Calculated properties

crystal & case & functional & remark & energy of mixing from PbSe and PbTe as such sheets [meV/atom] \\
\hline
Pb₄TeSe₃ & atomically thin sheet & PBEsol & doubtful: the cell and its end members may not have kept one structure & 18.34 \\
Pb₂TeSe & atomically thin sheet & PBEsol & doubtful: the cell and its end members may not have kept one structure & 21.45 \\